## free-standing HfO2 slab (parent phase: monoclinic P21/c, orientation: (111), cation layers: 6), bare, doped with 2 N for O and 1 O vacancy per 49 Å² cell, dopants in the second cation layer
r2SCAN+rVV10 results
remark: not checked against measurements; includes a lasting rearrangement of the host; includes a move of the O vacancy to the surface
mean change on doping in the bond vectors of cation layer 1 (counted from the face near the dopants): 0.67 Å
mean change on doping in the bond vectors of cation layer 2 (counted from the face near the dopants): 0.24 Å
mean change on doping in the bond vectors of cation layer 3 (counted from the face near the dopants): 0.06 Å
mean change on doping in the bond vectors of cation layer 4 (counted from the face near the dopants): 0.02 Å
mean change on doping in the bond vectors of cation layer 5 (counted from the face near the dopants): 0.01 Å
mean change on doping in the bond vectors of cation layer 6 (counted from the face near the dopants): 0.01 Å

## a-In–Ga–Zn–O with cation ratio In:Ga:Zn = 3:1:1, O atom (bonded to 2 In and 2 Zn; 3.32 Å from the defect) at an O vacancy (charge 0; the missing O was bonded to 2 In and 2 Zn; nearest metals In at 1.6 Å, In at 1.8 Å, Zn at 2.3 Å, Zn at 2.5 Å and Zn at 3.2 Å)
r²SCAN results
remark: not checked against measurements; a learned potential made the glass; includes a lasting rearrangement of the glass; with the core hole its sign may differ
initial-state O 1s binding-energy shift (relative to its element's mean in the defect-free film): -0.24 eV
initial-state O 1s binding-energy shift (relative to the same atom without the defect): 0.20 eV

## OH on acac-precovered Rh(211) (1.7 acac/nm²), 1.78 nm² cell, acac: acetylacetonate
RPBE//rev-vdW-DF2 results
remark: the same calculation in rev-vdW-DF2 missed its lab check on clean surfaces; the clean surface's cell may differ in width
change in adsorption energy from the clean surface (positive if weaker): 0.07 eV

## NbSi2 in P6_222, Mn dissolved, rich limits from the elemental reference phases or the onset of spontaneous vacancy formation, neglecting secondary compound phases
RPBE on r2SCAN geometries results
remark: not checked against measurements
equilibrium activation energy of diffusion as an interstitial, from its most stable site (Nb-rich): 3.22 eV
equilibrium activation energy of diffusion as an interstitial, from its most stable site (Si-rich): 3.83 eV

## BiSbTe3 in P2/m, carbon in an interstitial position, alloy with an ordered atomic arrangement
DD-RSH-CAM results
remark: a lower state may be missing; a further charge may be stable; this method missed its lab check
highest stable charge: 0.00 e
lowest stable charge: -2 e

## monoclinic ZrO2 in P21/c, Sc on Zr's site next to Si on Zr's site, charge -1, C1 symmetry, local vibrational mode: the 3rd highest of 3, mainly a stretch of O-Si
r²SCAN results
remark: its lab check passed, but had no case like this
harmonic wavenumber: 856 cm-1
harmonic wavenumber (³⁰Si in place of ²⁸Si at the defect's Si): 846 cm-1

## Ni substituting for Al at the Σ5 (310)[001] symmetric tilt grain boundary in RhAl with the CsCl structure, Al substitutional site, 1.9 Å off the boundary plane, 1 solute/0.84 nm²
r²SCAN results
remark: not checked against measurements
segregation energy from a substitutional site in bulk RhAl (negative if bound): 0.34 eV

## Al2O3-on-Al0.25Ga0.75N heterostructure with (0001) substrate orientation, O atom (bonded to 4 Al at 1.89 to 2.03 Å; 2.3 Å from the defect's centre; 3.1 Å into the amorphous Al2O3 from the interface at the N face (000-1) of Al0.25Ga0.75N) at an O vacancy (charge +2; 1.7 Å into the amorphous Al2O3 from the interface at the N face (000-1) of Al0.25Ga0.75N) in a stack
r2SCAN ΔSCF on HSE06 geometries results
remark: atoms' shifts narrowly missed their lab check; one small model of the interface; the glass has partly ordered; includes a wider rearrangement of the stack
core-level O 1s binding-energy shift (relative to the same atom without the defect): 1.81 eV

## GaAs, pair made of copper substituting for gallium and boron substituting for gallium, q = -1, point group Cs
r²SCAN results
mean distance from B to 4 As neighbours (for the defect's B, 64-site cell, one k-point): 2.174 Å
net spin moment: 1 μB

## TiC in Fm-3m, chromium substituting for titanium, rich limits from the elemental reference phases or the onset of spontaneous vacancy formation, neglecting secondary compound phases
r²SCAN results
remark: not checked against measurements
solution energy (Ti-rich, Cr from bulk Cr): 1.17 eV
solution energy (C-rich, Cr from bulk Cr): 0.37 eV

## La2Hf2O7 with an amorphous structure, reaction La-O + HF → La-F + H-O of one molecule with one La-O bond, one scissile bond of 2.43 Å picked for a low-energy TS, attacked La centre bearing 5 O, departing O bearing 1 Hf and 2 La at 118° and 129° to the scissile bond
r2SCAN+rVV10 results
remark: this method missed its lab check on reaction energies; a learned potential made the glass; other bonds change too; the search is unsure in glasses with a metal; the molecule falls apart with no barrier; the attacked bond doesn't fully break
free energy of reaction (each gas at 1 bar, 25 °C): -1.49 eV
free energy of reaction (each gas at 1 bar, 400 °C): -1.02 eV
free energy of reaction (each gas at 1 bar, 900 °C): -0.42 eV

## HfZrO4 in Pc, W on Hf's site next to Y on Hf's site, polar orthorhombic phase, Hf and Zr in alternate (001) planes, charge -1, spin 1, about C1 symmetry, nucleus: Zr with 7 O at 2.05 to 2.24 Å, 3.43 Å from the atom with the most spin
r2SCAN on HSE06 geometries results
remark: hardly checked against measurements for such a metal; the isotropic part lacks core polarization; in a test radical the isotropic part was over 25% off the all-electron value
axial ⁹¹Zr hyperfine coupling b (A∥ = a + 2b): -0.35 MHz

## low-cristobalite SiO2(101) (single-silanol coverage: 4.9 nm⁻²), band of the O-H stretch of hydrogen-bonded OH bonded to Si (2 modes per cell) at the reacting site before the step Hf-O-H* + AlMe3 → Hf-O-AlMe2* + CH4 (earlier: HfCl4 binds at O-H and loses Cl as HCl, then H2O replaces the grafted group's Cl with OH, releasing HCl (three times)), computational cell 1.6 nm² in area
PBEsol results
mean length of the stretching bonds: 1.004 Å

## GaN, pair made of a native nitrogen interstitial and manganese substituting for gallium, charge 0, spin 5/2, about C1 symmetry, nucleus: Ga with 4 N at 1.91 to 1.98 Å, 3.36 Å from the atom with the most spin
HSE06 results
remark: a state with opposed spins is lower; not HSE06's ground state
quadrupole coupling eQVzz/h of ⁶⁹Ga: 40.0 MHz
field-gradient asymmetry η: 0.25
net spin on the atom (in its Voronoi cell): 0.032 electrons
net s spin on the atom (in its PAW sphere): 0.009 electrons
net p spin on the atom (in its PAW sphere): 0.027 electrons
net d spin on the atom (in its PAW sphere): 0.008 electrons

## Si, pair made of substitutional sulfur and substitutional germanium, charge +1, spin 1/2, about C3v symmetry, nucleus: S with 3 Si at 2.34 Å, part of the defect, 2.87 Å from the atom with the most spin
PBEsol on HSE06 geometries results
remark: the isotropic part lacks core polarization
isotropic ³³S hyperfine coupling a: 189 MHz
axial ³³S hyperfine coupling b (A∥ = a + 2b): 0.33 MHz

## [TaO(C6H4NO2)(OH)3]⁻ dissolved in water, distorted octahedral, singlet, ligand bound by 1 carboxyl O and 1 ring N; ligand, in any protonation state: picolinate
ωB97M-V/SMD//B3LYP-D4 with no outer waters results
intrinsic atomic orbital charge on Ta: 1.86 e
intrinsic atomic orbital charge on the picolinate ligand: -0.55 e
mean intrinsic atomic orbital charge per hydroxide ligand: -0.49 e
intrinsic atomic orbital charge on the oxo ligand: -0.86 e
intrinsic atomic orbital charge on the most positive H: 0.398 e

## missing oxygen atom in amorphous In-Sn-Zn oxide with In, Sn and Zn in the atomic ratio 3:1:2
HISS results
remark: a learned potential made the glass; not checked against measurements; some of its traps are shallow in r2SCAN, and may ionise in a larger cell; leaves out sites that trap nothing; at some sites another trap is over 1 eV lower
standard deviation over sites of the transition level (+2/0): 0.28 eV
standard deviation over sites of the transition level (+2/0, after any downhill hop at each charge): 0.31 eV
standard deviation over sites of the transition level (+2/0, with both charges kept at one site): 0.26 eV

## gas-phase dissociative ionization e⁻ + BH(tBu)2 → BH(tBu) + tBu⁺ + 2 e⁻
PBE0-D3(BJ)//ωB97X-D3(BJ) results
remark: not checked against measurements
thermochemical threshold energy at 0 K: 10.50 eV

## amorphous In2O3, O atom (neighbours In at 2.10 Å (which has 6 O), In at 2.24 Å (6 O), In at 2.31 Å (6 O), In at 2.31 Å (6 O)), defect-free, quenched sample 5, 1 eV broadening, energy scale calibrated to ZnO's measured peak
r2SCAN with a full core hole results
remark: such values missed their lab check; a learned potential made the glass
onset of the O K-edge absorption (where the cross-section reaches 0.25 Mb): 531.53 eV
centroid of the O K-edge absorption (over 528 to 548 eV): 538.03 eV
peak energy of the O K-edge absorption (1st of 2 peaks): 533.6 eV
peak energy of the O K-edge absorption (2nd of 2 peaks): 537.2 eV

## InGaZnO4, O primary knock-on atom (PKA), layered, Ga/Zn-ordered structure, axes b < a < c, bonded to 1 Ga and 3 In, 182-atom cell at 0 K, kicked along [-1 0.76 0.51], 20° from pointing at a bonded neighbour, on a line that passes 0.8 Å from the In atom 2.1 Å ahead
r2SCAN molecular dynamics results
remark: not checked against measurements; may depend on the k-points and the cell's size
energy stored in the relaxed damage (after a recoil of 29.7 eV): 6.12 eV

## rutile TiO2, rhenium substituting for titanium, net magnetization 0 μB (q = +3), 1 μB (q = +2)
HISS results
remark: depends on the cell's size; this method missed its lab check
transition level above valence band (+3/+2): 2.08 eV
transition level below conduction band (+3/+2): 2.07 eV

## AlN(10-10), with one F on each top Al and one H on each top N, surface F atom (bonded to B of the adsorbate; 1.1 Å above the adsorbate-free surface's top heavy atom) beside reacted BCl3 (split into BCl2F (with F from the slab, with no bond to the surface) and Cl (on Al)), coverage 1.08 per nm²
r2SCAN on r2SCAN+rVV10 geometries results
remark: other products may be lower
Bader charge of F (ground state): -0.84 e
Bader charge of F (with the core hole, counting its charge): -0.04 e

## C diffusion along the Σ13 (431)[-111] symmetric tilt grain boundary in bcc Mo
RPBE results
remark: the same calculation in r2SCAN missed its lab check
energy of the substitutional C above the most stable state of C there: 1.28 eV
energy of the interstitial C above the most stable state of C there: 0.00 eV

## beta-Si3N4, vanadium substituting for silicon, charge -1, spin 1, about Cs symmetry, nucleus: Si with 4 N at 1.69 to 1.75 Å, 3.16 Å from the atom with the most spin, mean of 2 alike
HSE06 results
remark: the isotropic part lacks core polarization
isotropic ²⁹Si hyperfine coupling a: -11.4 MHz
axial ²⁹Si hyperfine coupling b (A∥ = a + 2b): -0.87 MHz

## buckled-dimer Si0.5Ge0.5(100)p(2×2) surface without adsorbates, C atom (in C8H13Pt; bonded to 3 H and Pt; C-Pt 2.06 Å) of reacted Pt(MeCp)Me3 (split into C8H13Pt (on Ge and Si) and CH3 (on Si)), coverage 0.82 × 10¹⁴ cm⁻²
r2SCAN+rVV10 results
remark: one random arrangement of the alloy; other products may be lower
shortest bond length C-H: 1.09 Å
longest bond length C-H: 1.10 Å
height above the adsorbate-free surface's top heavy atom: 2.2 Å

## amorphous In-Zn oxide (In:Zn = 1:1), In atom (bonded to 6 O; 2.70 Å from the defect) at interstitial H (charge +1; as a hydroxyl; nearest metals In at 2.4 Å, Zn at 2.4 Å, In at 2.7 Å, Zn at 2.7 Å and In at 2.7 Å)
r²SCAN results
remark: such values missed their lab check, which had only other elements; a learned potential made the glass
quadrupole coupling C_Q of ¹¹⁵In: -133 MHz
field-gradient asymmetry η: 0.15

## formation of 2 O* from surface-bound O2 on the (0001) facet of Ru with CO already adsorbed at an areal density of 9.8 nm⁻², slab area 1.02 × 10⁻¹⁴ cm² per cell
rev-vdW-DF2 results
remark: this method missed its lab check on clean surfaces' barriers
activation barrier from the adsorbed reactant: 0.11 eV
reverse activation barrier from the separately adsorbed products: 3.35 eV

## TaN in P-6m2, freestanding 2.94 nm (11-20) film, thickness of 20 atomic planes
PBEsol on rescaled r2SCAN geometries results
remark: not checked against measurements
excess energy over the bulk crystal (0 K): 0.158 eV/atom
excess energy per nominal surface area (0 K): 3.47 J/m²

## MoC in P-6m2, Pd on Mo's site
PBEsol on r2SCAN geometries results
remark: not checked against measurements
solution energy (against bulk Pd and bulk Mo): 3.13 eV

## the aqueous cleavage of the Si-O bond of Si(CH=CH2)(CH3)2-OSiH3 (a cluster model of a silylated oxide or low-k film) by HF2⁻, 3 further explicit waters, etchant at 1 mol/L, associative path
PBE0-D3(BJ)/SMD//B3LYP-D4 results
remark: this method missed its lab check
Gibbs energy of the reactant complex relative to the separated reactants (25 °C): 27.6 kJ/mol
Gibbs energy of the first transition state relative to the separated reactants (Si-F forms and 2 H transfers, 25 °C): 84.0 kJ/mol
Gibbs energy of the intermediate relative to the separated reactants (adduct, 25 °C): 75.7 kJ/mol
Gibbs energy of the second transition state relative to the separated reactants (Si-O breaks and H transfer, 25 °C): 78.8 kJ/mol
Gibbs energy of the product complex relative to the separated reactants (25 °C): 29.3 kJ/mol

## MgAl2O4 in Fd-3m, spinel, (111)[-1-12] shear, all other stress components relaxed
r²SCAN results
remark: past the first instability in r2SCAN
volume change (at 24.5% shear strain): 0.8 %
volume change (at 28% shear strain): 1.1 %
volume change (at 31.5% shear strain): 1.5 %
volume change (at 35% shear strain): 1.7 %

## gas-phase ligand exchange TiH(CH3)Cp2 + SiH4 → TiH2Cp2 + SiH3CH3
transition-state theory with Eckart tunneling on ωB97M-V//ωB97X-D3(BJ) results
remark: not checked against measurements
log10 of the reaction probability per collision (100 °C, high-pressure limit): -16.1
log10 of the reaction probability per collision (200 °C, high-pressure limit): -14.0
log10 of the reaction probability per collision (300 °C, high-pressure limit): -12.6
log10 of the reaction probability per collision (400 °C, high-pressure limit): -11.6